Simulation summary

WMoSe4 (space group P-6m2), -1.5% biaxial strain in the (0001) plane by PET-MAD-S 1.6+D3(BJ) (machine-learned potential) => lowest ω_opt(Γ) (< 0 if imaginary) 20.85 cm^-1
PbBi2ZnO6 (space group R3, No. 146) by PBEsol => lowest ω_opt(Γ) (< 0 if imaginary) 84.91 cm^-1
LaCuOS (lanthanum copper oxysulfide) (space group P4/nmm, No. 129), ε_[110] = -1.5%, uniaxial by PBEsol => lowest ω_opt(Γ) (< 0 if imaginary) 67.86 cm^-1, relative permittivity ε_r (electronic contribution, averaged over directions) 7.609, mean long-wavelength refractive index 2.759
Al2AgCo2Ni (space group P-4m2, No. 115) by EAM (force field) (remark: doubtful: it relaxed to a cell whose proportions differ from the given one's by over 8%) => lowest ω_opt(Γ) (< 0 if imaginary) 39.89 cm^-1
GeSi5C6 (space group P31m, No. 157), lattice fixed to that of SnSi5C6 by GFN1-xTB (tight binding) => lowest ω_opt(Γ) (< 0 if imaginary) 199.4 cm^-1
SnSi3Ge4 (space group P-43m, No. 215) by GFN1-xTB (tight binding) => lowest ω_opt(Γ) (< 0 if imaginary) 50.77 cm^-1
La2Ag3Cu3Al4 (space group Amm2) by PET-OMAD-S (machine-learned potential) => lowest ω_opt(Γ) (< 0 if imaginary) 64.35 cm^-1
AlIn3O6 (space group R3, No. 146), -1.2% (0001) biaxial strain by MACE-MPA-0 (machine-learned potential) => lowest ω_opt(Γ) (< 0 if imaginary) 129.5 cm^-1
MoS2 (molybdenum disulfide), two-dimensional crystal, uniaxial strain of +1% parallel to the shortest primitive vector by Stillinger-Weber (force field) => lowest ω_opt(Γ) (< 0 if imaginary) 268.6 cm^-1
SnZnSeTe (space group P3m1) by PBE => lowest ω_opt(Γ) (< 0 if imaginary) 19.76 cm^-1
TiZrHf2O8 (space group I-42m, No. 121) by PBEsol => lowest ω_opt(Γ) (< 0 if imaginary) 65.91 cm^-1, relative permittivity ε_r (electronic contribution, averaged over directions) 5.586, mean long-wavelength refractive index 2.364, birefringence Δn (n_e − n_o) -0.133
GeHf5N8 (space group I-4, No. 82) by PET-OMat-S (machine-learned potential) => lowest ω_opt(Γ) (< 0 if imaginary) 70.38 cm^-1
ZnHgSeTe (space group P3m1, No. 156), -1.5% (11-20) biaxial strain by rev-vdW-DF2 => lowest ω_opt(Γ) (< 0 if imaginary) 32.15 cm^-1
BN (space group F-43m), -1.2% uniaxial strain along [110] by non-SCC DFTB (tight binding) => lowest ω_opt(Γ) (< 0 if imaginary) 864.0 cm^-1
SnSi5 (space group P31m, No. 157) by PET-OMat-S (machine-learned potential) => lowest ω_opt(Γ) (< 0 if imaginary) 79.44 cm^-1
InScYN3 (space group P3m1, No. 156), -1.6% (10-10) biaxial strain by PBEsol => lowest ω_opt(Γ) (< 0 if imaginary) 107.2 cm^-1, relative permittivity ε_r (electronic contribution, averaged over directions) 9.336, mean long-wavelength refractive index 3.055
2H-WSSe, shear strain of +3% between the [1-100] and [11-20] directions by PET-MAD-S 1.6+D3(BJ) (machine-learned potential) => lowest ω_opt(Γ) (< 0 if imaginary) 19.36 cm^-1
BiInPBr, two-dimensional crystal by LDA => lowest ω_opt(Γ) (< 0 if imaginary) 62.58 cm^-1
VTaC2 (space group P4/mmm, No. 123) by MACE-MPA-0 (machine-learned potential) => lowest ω_opt(Γ) (< 0 if imaginary) 160.2 cm^-1
GeSi7 (space group Cm, No. 8) by Tersoff (force field) => lowest ω_opt(Γ) (< 0 if imaginary) 143.0 cm^-1
ZnHgS2 (space group P3m1, No. 156) by PBEsol => lowest ω_opt(Γ) (< 0 if imaginary) 38.54 cm^-1
Cd2SeTe (space group P-4m2), -1.6% biaxial strain in the (001) plane by PBEsol => lowest ω_opt(Γ) (< 0 if imaginary) 32.13 cm^-1
AlCu (space group Pmmn), +3.6% biaxial strain in the (010) plane by EAM (force field) (remark: doubtful: it relaxed to a cell whose proportions differ from the given one's by over 8%) => lowest ω_opt(Γ) (< 0 if imaginary) 113.9 cm^-1
AlCu2Sb (space group Pmn2_1, No. 31) by MACE-MPA-0 (machine-learned potential) => lowest ω_opt(Γ) (< 0 if imaginary) 52.38 cm^-1
Bi4Ni (space group P4/nbm, No. 125) by MACE-MPA-0 (machine-learned potential) => lowest ω_opt(Γ) (< 0 if imaginary) 13.06 cm^-1
Ga4Te3S (space group P3m1, No. 156), biaxially strained by -3% in the (0001) plane, cell otherwise fixed by PET-OMat-S+D3(BJ) (machine-learned potential) => lowest ω_opt(Γ) (< 0 if imaginary) 21.34 cm^-1
FeHI (space group P6_3/mmc, No. 194) by PBEsol (remark: not the ground state) => lowest ω_opt(Γ) (< 0 if imaginary) -230.3 cm^-1
Pb2HfTiO6 (space group P4/mmm) by PBE => lowest ω_opt(Γ) (< 0 if imaginary) -231.4 cm^-1
Al2NP (space group P3m1, No. 156), at 10 GPa by r2SCAN => lowest ω_opt(Γ) (< 0 if imaginary) 72.17 cm^-1
CrNb3C2N2 (space group Cm, No. 8) by PET-OMat-S (machine-learned potential) => lowest ω_opt(Γ) (< 0 if imaginary) 173.8 cm^-1
gahnite (zinc aluminate) by PBEsol => lowest ω_opt(Γ) (< 0 if imaginary) 188.9 cm^-1, relative permittivity ε_r (electronic contribution, averaged over directions) 3.456, mean long-wavelength refractive index 1.859, birefringence Δn (n_e − n_o) 0.000 [observed: refractive index 1.8 (gahnite, at 589 nm)]
O3-ScNaO2 (space group R-3m, No. 166) by LDA => lowest ω_opt(Γ) (< 0 if imaginary) 178.9 cm^-1